Simulation summary

| Compound | Symmetry | System | Functional | Remark | Result |
|---|---|---|---|---|---|
| gas-phase abstraction Ir(MeCp)(cod) + H → Ir(cyclo[CH2CH2CHCHCH2CHCHCH])(MeCp) + H2 | - | cod: 1,5-cyclooctadiene | ωB97M-V//ωB97X-D3(BJ) | this method missed its lab check on transition metals' reaction enthalpies | ΔH_rxn at 298 K -46.8 kJ mol⁻¹; ΔrG(100 °C, 1 bar) -57.2 kJ mol⁻¹; ΔrG(200 °C, 1 bar) -60.3 kJ mol⁻¹; ΔrG(300 °C, 1 bar) -63.5 kJ mol⁻¹; ΔrG(400 °C, 1 bar) -66.7 kJ mol⁻¹ |
| Ti + V system (two neutral atoms in free space) | - | lowest electronic state found, relative to the separated-atom limit | scalar-relativistic ωB97M-V | not checked against measurements | V(r = 1.8 Å) -0.382 eV |
| wurtzite AlN alloyed with Zn and V at 8.33% and 4.17% of the cation sites, respectively | - | zero external stress, random alloy modelled by one Al₄₂Zn₄V₂N₄₈ SQS | LDA | - | ε⊥(0) relative to c at fixed strain 9.06; static relative permittivity εr along c at constant strain 10.73 |
| macedonite (lead(II) titanate) | - | Pb-site Cu (CuPb) | HSE06 | this method missed its lab check on levels | free-to-bound emission linewidth at 300 K (hole capture in charge state -1) 0.74 eV |
| zinc-blende indium monoarsenide | - | In-site Mg (MgIn), in the q = -1 charge state | PBEsol | the host's gap nearly or wholly closes in this functional | k_stretch(Mg–As) for the 4 nearest As atoms 4.0 eV/Å² |
| thermal atomic layer deposition of PtSi on the silicon-terminated PtSi(011) surface (lattice parameters b < a < c) from PtF₆ followed by SiCl₄ and then H₂ | - | doses: 10 Pa for 2 s then 100 Pa for 10 s then 100 Pa for 10 s, with 5 s purges | a mean-field microkinetic model on optB88-vdW//rev-vdW-DF2 (worse than guessing on published processes) | this model missed its lab check; saturation is unsure, as dense layers rebuild the surface; no growth of PtSi; that may be false, as this functional puts deposition too far uphill; not yet steady | net Pt loading per cycle at T = 400 °C 0.13 atoms/nm²; net Si loading per cycle at T = 400 °C -0.024 atoms/nm² |
| amorphous In-Ga-Zn oxide (In:Ga:Zn = 10:1:1) | - | In atom (with a share of the trapped electrons; neighbours O at 2.12, 2.14, 2.15, 2.21 and 2.25 Å; nearest metal Zn at 3.18 Å; 2.26 Å from the defect) at an O vacancy (charge 0; the missing O was bonded to 4 In; nearest metals In at 1.7 Å, In at 2.3 Å, In at 2.6 Å, In at 2.7 Å and Ga at 3.4 Å) | r2SCAN | such values missed their lab check, which had only other elements; a learned potential made the glass; it may ionize in a larger cell | C_Q(¹¹⁵In) -92 MHz; asymmetry ηQ of the quadrupole coupling tensor 0.61 |
| gaseous 4-CF3C6H4NH2 | - | name: 4-(trifluoromethyl)aniline | binary-encounter-Bethe (BEB) theory on Hartree-Fock orbitals with an ωB97M-V threshold | not checked against measurements | Maxwellian electron-impact ionization rate coefficient at Te = 2 eV 5.2e-16 m³/s; Maxwellian electron-impact ionization rate coefficient at Te = 3 eV 3.4e-15 m³/s; Maxwellian electron-impact ionization rate coefficient at Te = 5 eV 2e-14 m³/s; Maxwellian electron-impact ionization rate coefficient at Te = 10 eV 1e-13 m³/s |
| cobalt disilicide | Fm3̄m, cubic | germanium atoms randomly occupying silicon lattice sites, 2.9 defects per 100 lattice sites, i.e. 4% of the Si sublattice | PBEsol | - | RMS atomic displacement from lattice sites 0.02 angstrom; largest principal strain against the perfect crystal at equal volume (in any cell, uncertain by up to 2 points) 0.4 % |
| dinickel silicide | Pnma, orthorhombic | Ni_Si-V_Si pair | r2SCAN | this method missed its lab check on diffusion in compounds; uses lower magnetic states in which it wasn't relaxed | effective E_f of the defect in stoichiometric material at 300 °C 1.88 eV |
| atomic C adsorbed on Ru/Si-terminated RuSi(110) (CsCl structure) | - | periodic surface cell of 0.97 square nanometres | RPBE//rev-vdW-DF2 | not checked against measurements | adlayer formation energy per adsorbate at 1.0/nm², with gaseous CH₄ and H₂ as reference states 2.74 eV; adlayer formation energy per adsorbate at 4.1/nm², with gaseous CH₄ and H₂ as reference states 2.99 eV |
| wurtzite AlN(0001) film sandwiched between Ni-terminated NiSi₂(001) electrodes under short-circuit conditions | - | 8 cation layers in the film, NiSi₂ (CaF2 prototype) strained to the film's in-plane lattice, sharp-interface monodomain model | PBEsol on r²SCAN+rVV10 geometries | the same calculation in r2SCAN+rVV10 missed its lab check; an electrode reconstructed; includes any change in the interface's bonding | electron barrier change ΔΦn upon polarization switching (away from the electrode minus toward it) 0.68 eV |
| F⁺ fragment ion production via e⁻ + MoO₂F₂ → MoO₂F + F⁺ + 2e⁻ in the gas phase | - | - | B2GP-PLYP-D3(BJ)//ωB97X-D3(BJ) | not checked against measurements | thermochemical onset at 0 K 23.06 eV |
| short-circuited Cu(111)/wurtzite AlN(0001)/Cu(111) capacitor | - | film thickness 8 cation planes, face-centered cubic copper strained in-plane to match the film, atomically sharp interfaces, single-domain state | LDA on r²SCAN+rVV10 geometries | the same calculation in r2SCAN+rVV10 missed its lab check; includes any change in the interface's bonding | electron barrier change ΔΦn upon polarization switching (away from the electrode minus toward it) 0.41 eV |
| (0001)-oriented AlN whose top aluminum layer is 75% NH₂-capped and 25% NH₃-capped | - | etch step *Al + *NH2 + HI(g) → *Al-I + NH3(g) (HI turning NH2 into NH3), lateral cell size: 1.00 nm² | r²SCAN+rVV10 | the polar slab has an unscreened field; the saddle covers only a later part of the step; the saddle may be that of another motion; charges from the smooth valence density | Bader effective charge of the reacting N atom at the reaction's saddle point -1.54 e; Bader effective charge of the reacting I atom at the reaction's saddle point -0.72 e; Bader effective charge of the reacting H atom at the reaction's saddle point 0.47 e |
| aqueous cleavage of the Si-N bond of Si(OSi(OH)3)(OH)2-NHSiH3 (a cluster model of nitride with silica on it) by F⁻ | - | microsolvated by 3 extra waters, 1 mol/L etchant, associative route | r²SCAN-D4/SMD//B3LYP-D4 | this method missed its lab check; ωB97M-V's Si-N barriers are far below those from measured etch rates | activation free energy at 25 °C (largest rise from the reactants or any earlier minimum) 45.3 kJ mol⁻¹; log10(k_Eyring/s⁻¹) per bond at 25 °C with 1 mol/L etchant 4.9 |